According to harmonic transition-state theory on r2SCAN+rVV10//rev-vdW-DF2, HCO* dissociation to CO* + H* on Ni-terminated δ-Ni₂Si(100) (cell axes ordered b < a < c) (remark: the same calculation in rev-vdW-DF2 missed its lab check on barriers) has a log10 k_fwd (s⁻¹) at 200 °C of 3.3, a log10 k_fwd (s⁻¹) at 300 °C of 5.1, a log10 k_fwd (s⁻¹) at 400 °C of 6.4 and a log10 of the site-normalized backward rate constant in s⁻¹ at unit coverages, 300 °C of -3.8.
According to harmonic transition-state theory on RPBE//rev-vdW-DF2, CH₃C(CH₂)(CH₃)N* → CH₃C(CH₃)N* + CH₂* on Al-terminated Al₃Ta(110) has a log10 k_fwd (s⁻¹) at 200 °C of 3.9, a log10 k_fwd (s⁻¹) at 300 °C of 5.6, a log10 k_fwd (s⁻¹) at 400 °C of 6.8 and a log10 of the site-normalized backward rate constant in s⁻¹ at unit coverages, 300 °C of -0.7.